Computed values

With HSE06, we obtain for Ca9Y2O12 (space group C2/m) a static dielectric constant κ of 14.0.
Calculations on Hg8Cd7PdO16 (space group P21/c) (no spin) with HSE06 yield a computed E_gap of 1.56 eV.
Calculations on Ni2Sb (nickel antimonide) (space group P-3m1, trigonal) with r2SCAN yield a net magnetic moment μ of 0.00 μB/atom.
With HSE06, we obtain for MgGa2SnN4 (magnesium gallium tin nitride) (space group I-42m, tetragonal) a computed minimum direct energy gap of 2.40 eV and a computed E_gap with SO coupling of 2.39 eV.
With r2SCAN, we obtain for Mg2GeS4 (space group Fd-3m, cubic) a V/N of 19.6 Å^3/atom.
Calculations on the Ca-La-Pt compound CaLaPt4 (space group F-43m, cubic) with r2SCAN yield a V/N of 19.3 Å^3/atom.
With r2SCAN+rVV10, we obtain for Ga4SnSe7 (gallium tin selenide) (space group Pc, monoclinic) an E_f of -0.66 eV/atom.
With r2SCAN, we obtain for a (001)-oriented surface of W7LaCa7SbO32 (space group P-4, tetragonal) an E_surf of 0.65 J/m2.